{"formula": "LaMnIrGe₂", "sg": "I4̄m2, #119", "case": "Ir-193 Moessbauer spectrometry", "xc": "r2SCAN meta-GGA", "δIS (Ir, rel. to Ir metal) [mm/s]": -0.39}
{"formula": "C₁₆H₁₂FNO₂S", "sg": "P1̄, #2", "xc": "r²SCAN+rVV10", "abs(CQ) for S [MHz]": 19.3, "maximum sulfur nuclear quadrupole resonance (NQR) frequency [MHz]": 9.64, "Vzz at the F nucleus [×10²¹ V/m²]": 22.9, "asymmetry parameter η of the F EFG tensor": 0.07}
{"formula": "Na₂MnGeO₄", "sg": "Pc, #7", "xc": "r²SCAN+U", "rigidity modulus [GPa]": 26.1, "E [GPa]": 70.0, "Poisson's ratio": 0.34, "D_calc [g/cm³]": 3.56, "bulk modulus (K) [GPa]": 72.6, "universal anisotropy index A^U": 0.38}
{"formula": "Ti₄InBiN₂", "sg": "P6̄m2, #187", "xc": "r2SCAN meta-GGA", "interband ε2 at 0.5 eV": 45, "interband ε2 at 0.75 eV": 41, "interband ε2 at 1 eV": 42, "interband ε2 at 1.25 eV": 30, "interband ε2 at 1.5 eV": 29, "interband ε2 at 2 eV": 18}
{"formula": "Ta₃Nb₄Rh", "sg": "P4/mmm, #123", "xc": "r2SCAN meta-GGA", "avg. Bader vol. (Ta) [Å^3]": 18.3, "avg. Bader vol. (Nb) [Å^3]": 16.3, "avg. Bader vol. (Rh) [Å^3]": 19.5}
{"formula": "α-Ca₂P₂O₇", "experiment": "Ca2P2O7 (phase not stated): optical gap = 8.3 eV", "xc": "HSE06 hybrid DFT", "calculated energy gap [eV]": 7.45}
{"formula": "P₂S₃", "sg": "Pmn2₁, #31", "xc": "r²SCAN+rVV10", "avg. Bader vol. (P) [Å^3]": 18.9, "avg. Bader vol. (S) [Å^3]": 27.5}
{"formula": "ZrRuAl", "sg": "Pnma, #62", "xc": "r2SCAN meta-GGA", "abs(CQ) for Ru [MHz]": 101, "maximum ruthenium nuclear quadrupole resonance (NQR) frequency [MHz]": 28.8, "Vzz at the Al nucleus [×10²¹ V/m²]": -1.64, "asymmetry parameter η of the Al EFG tensor": 0.68, "abs(CQ) for Al [MHz]": 5.81, "maximum aluminum nuclear quadrupole resonance (NQR) frequency [MHz]": 1.62}